When CdPbSeTe (space group P3m1) is calculated with PET-OMAD-S (machine-learned potential), the formation energy is -0.3 eV/atom.

When MgPb3Se4 (space group R-3m) is calculated with hybrid DFT (HSE06), the formation energy is -0.8 eV/atom.

When Al5AsIn2N6 (space group R3m) is calculated with WC (remark: doubtful: it includes the strain energy of another functional's geometry), the formation energy is -0.9 eV/atom.

We ran DFT (LDA) on ordered Ga0.125Al0.875Sb0.25As0.75 (space group Pm) (remark: doubtful: it includes the strain energy of another functional's geometry) and found that its formation energy is -0.4 eV/atom.